Simulation summary

r²SCAN+rVV10//rev-vdW-DF2 predicts that the reaction AlH3(N(CH3)3)* → AlH3* + N(CH3)3* on Al-terminated Al3Ti(110) precovered with 3.6 N(CH3)2 per nm² (1.4 nm² cell) (remark: the same calculation in rev-vdW-DF2 missed its lab check on clean surfaces' barriers; getting through the layer probably has a higher barrier; no saddle, as the path falls straight to the products; the top lies below the separated reactants or products) has an E_max(proposed path) − E(gas-phase reactant) of -0.79 eV.